We ran ωB97M-V/SMD//B3LYP-D4 on the aqueous cleavage of the Ga-P bond of Ga(OH)2(H2O)-PH2 (a cluster model of GaP) by water (no further explicit waters, etchant at 1 mol/L, hydrolysis) (remark: this method missed its lab check; the change with temperature is unreliable; the metal has fewer neighbors than in many solids, so may react far more easily than its film; the metal may hold too few waters; ωB97M-V's barriers on metals are below measured ones) and found that its maximum Gibbs energy rise from the reactants or any minimum to a later transition state at 80 °C is 93.2 kJ mol⁻¹, its log10 of the Eyring rate constant per bond (s⁻¹) in pure water at 80 °C is -0.9, its maximum Gibbs energy rise from the reactants or any minimum to a later transition state at 160 °C is 101.6 kJ mol⁻¹ and its log10 of the Eyring rate constant per bond (s⁻¹) in pure water at 160 °C is 0.7. We ran ωB97M-V/SMD//B3LYP-D4 on Si–O bond cleavage in Si(OSiH3)F2-OSiH3 (SiO2 cluster model) by OH⁻ and N(CH3)4⁺ in aqueous solution (associative mechanism, 3 additional explicit waters, preformed etchant complex at 1 mol/L) (remark: this method missed its lab check; the change with temperature is unreliable) and found that its maximum Gibbs energy rise from the reactants or any minimum to a later transition state at 80 °C is 66.4 kJ mol⁻¹ and its log10 k (Eyring, per bond, k in s⁻¹, 80 °C, 1 M preassociated etchant) is 3.0. When the aqueous cleavage of the Si-F bond of Si(OSiH3)3-F (a cluster model of fluorinated SiO2) by H3PO4 (3 additional explicit water molecules, 1 M etchant, associative mechanism) is calculated with ωB97M-V/SMD//B3LYP-D4 (remark: this method missed its lab check; the change with temperature is unreliable), the maximum Gibbs energy rise from the reactants or any minimum to a later transition state at 80 °C is 86.6 kJ mol⁻¹, the log10(k_Eyring/s⁻¹) per bond at 80 °C with 1 mol/L etchant is 0.1, the maximum Gibbs energy rise from the reactants or any minimum to a later transition state at 160 °C is 106.1 kJ mol⁻¹ and the log10(k_Eyring/s⁻¹) per bond at 160 °C with 1 mol/L etchant is 0.2. We ran ωB97M-V/SMD//B3LYP-D4 on the aqueous cleavage of the Si-Cl bond of Si(OSiH3)3-Cl (a cluster model of SiO2 with leftover Cl) by F⁻ (3 additional explicit water molecules, 1 M etchant, associative mechanism) (remark: this method missed its lab check; the change with temperature is unreliable; rough, as its top isn't a saddle) and found that its maximum Gibbs energy rise from the reactants or any minimum to a later transition state at 80 °C is 54.8 kJ mol⁻¹ and its log10(k_Eyring/s⁻¹) per bond at 80 °C with 1 mol/L etchant is 4.8.